Calculated properties

Task: estimate the r²SCAN+rVV10 result for the reaction N-H* + MoO2Cl2 → N-MoO2Cl* + HCl at a full inhibitor layer of butanoic acid (bound by nPrCOOH + NH2* → C4H7O2* + NH3; 4.3 per nm²), less one molecule per cell, on amorphous Si3N4 surface with 4.3 NH2 nm⁻² and 4.3 NH nm⁻² (in-plane cell area 1.16 nm²) (remark: one patch of a glass that a learned potential made; the slab has a lower form).
Answer: Bader charge of the reacting N atom at the transition state -1.62 e, Bader charge of the reacting H atom at the transition state 0.43 e, Bader charge of the reacting Mo atom at the transition state 2.52 e and Bader charge of the reacting Cl atom at the transition state -0.57 e